First-principles data

We ran DFT (PBE) on the V_O^{0} defect in NiO [#166] (28-atom simulation cell) and found that its mean outward NN displacement Δr around the defect is -0.114 Å and its largest atomic shift in the host crystal is 0.120 Å.

We ran DFT (PBEsol) on the Mn_Fe^{0} defect in MnFeNi [#156] (27-atom simulation cell) and found that its mean outward NN displacement Δr around the defect is 0.002 Å and its largest atomic shift in the host crystal is 0.012 Å.

When the V_Sn^{0} defect in PbSnO3 [#63] (30-atom simulation cell) is calculated with r²SCAN+D3(BJ), the mean outward NN displacement Δr around the defect is 0.286 Å and the largest atomic shift in the host crystal is 1.266 Å.

When the V_N^{0} defect (site 3 of 6) in ordered In0.5Ga0.5N [#156] (36-atom simulation cell) is calculated with DFT (PBE), the mean outward NN displacement Δr around the defect is -0.083 Å and the largest atomic shift in the host crystal is 0.148 Å.